Formula  Space group  System  Method  Remark  Result
trigonal La2Pd6B (lanthanum palladium boride)  P-3m1  (0001)-oriented surface, 10.6 Å thick film  GAM  -  electronic DOS in a window of about ±0.2 eV centered on the Fermi energy 0.343 states/eV per atom
rhombohedral CoPt2Ni intermetallic  R-3m  -  PBEsol  -  electronic DOS in a window of about ±0.2 eV centered on the Fermi energy 1.117 states/eV per atom; ⟨vF⟩ 3.624 10⁵ m/s; spin polarisation near the Fermi level -61.12 %; G_Hill 116.4 GPa; isotropic Young's modulus in the Voigt–Reuss–Hill (VRH) scheme 302.9 GPa; elastic stiffness c11 445.4 GPa
monoclinic Sr4GaBi intermetallic  C2/c  (010)-oriented surface, 14.7 Å thick film  PBEsol  -  electronic DOS in a window of about ±0.2 eV centered on the Fermi energy 0.666 states/eV per atom
rhombohedral ordered Zr0.5Ti0.5As(11-20)  R3m  5.5 Å thick film  MS-B86bl  -  electronic DOS in a window of about ±0.2 eV centered on the Fermi energy 0.596 states/eV per atom
Ni2HfSi  Pmma  (001) surface, 12.1 Å film  r2SCAN  -  electronic DOS in a window of about ±0.2 eV centered on the Fermi energy 0.661 states/eV per atom
tetragonal CrIr5 intermetallic  P4/mmm  (110)-oriented surface, 7.6 Å thick film  PBEsol  -  electronic DOS in a window of about ±0.2 eV centered on the Fermi energy 1.266 states/eV per atom; spin polarisation near the Fermi level 7.55 %; maximum site-projected spin moment 1.726 μB
ZrAgZn2  Fm-3m  (110) surface, 4.5 Å film  r2SCAN  -  electronic DOS in a window of about ±0.2 eV centered on the Fermi energy 0.606 states/eV per atom
monoclinic CN2Zr8(010)  C2/m  7.7 Å thick film  PBEsol  -  electronic DOS in a window of about ±0.2 eV centered on the Fermi energy 0.902 states/eV per atom
cubic RhZnSn intermetallic  F-43m  (110)-oriented surface, 10.7 Å thick film  OFR2  doubtful  electronic DOS in a window of about ±0.2 eV centered on the Fermi energy 0.512 states/eV per atom
orthorhombic vanadium dioxide(110)  Cmcm  4.7 Å thick film  WC  -  electronic DOS in a window of about ±0.2 eV centered on the Fermi energy 0.575 states/eV per atom; spin polarisation near the Fermi level 100 %; maximum site-projected spin moment 1.624 μB
TaWMo2 intermetallic  -  (010) slab, thickness: approx. 9 Å, indexing: ordered cell, substitution: Ti for outermost Mo  PBEsol  -  electronic DOS in a window of about ±0.2 eV centered on the Fermi energy 1.119 states/eV per atom
Pt4CuGa  C2/m  (100) surface, 11.0 Å film  vdW-DF2  -  electronic DOS in a window of about ±0.2 eV centered on the Fermi energy 0.667 states/eV per atom
rhombohedral Zr6Mn7 intermetallic  R-3m  (10-11)-oriented surface, 8.4 Å thick film  PBEsol  doubtful: the cells may be in different spin or electronic states, so their differences needn't come from the stated change  electronic DOS in a window of about ±0.2 eV centered on the Fermi energy 1.237 states/eV per atom
Ca2Zn3  Immm  -  BEEF-vdW  -  electronic DOS in a window of about ±0.2 eV centered on the Fermi energy 0.598 states/eV per atom
orthorhombic PtAuAg2 intermetallic  Pmm2  -  mBEEF  -  electronic DOS in a window of about ±0.2 eV centered on the Fermi energy 0.342 states/eV per atom; ⟨vF⟩ 8.186 10⁵ m/s
MgNbCo2  -  (110) film, about 9 Å thick, with Ir for the outermost Co  HSE06  -  electronic DOS in a window of about ±0.2 eV centered on the Fermi energy 0.278 states/eV per atom